Simulation summary

Calculations on the gas-phase dissociation RhCp(C2Me2)(CO)⁻ (rearranged) → Rh(C2Me2)(CO) + Cp⁻ (C2Me2: 2-butyne) with ωB97M-V//ωB97X-D3(BJ) (remark: not checked against measurements) yield a ΔE_diss(0 K) of 1.66 eV.
Calculations on the gas-phase reaction WCl5(NHtBu) → WCl5 + NHtBu with a collision-limit estimate on ωB97M(2)//PBE0-D3(BJ) (remark: not checked against measurements; spin-orbit coupling is treated only roughly) yield a maximum possible log10 k∞ at 200 °C, k∞ in s⁻¹ of -4.9, a maximum possible log10 k∞ at 300 °C, k∞ in s⁻¹ of -0.6 and a maximum possible log10 k∞ at 400 °C, k∞ in s⁻¹ of 2.4.